Simulation summary

According to DFT (PBEsol), Tl₂BaCd₂O₄ in C2/m, No. 12 has a compression modulus of 36 GPa.
At the DFT (PBEsol) level, AuAlS₂ in P2/c, No. 13 (uniaxially strained by +2.25% along [001], zero transverse strain) shows a computed E_g (direct) of 1.350 eV.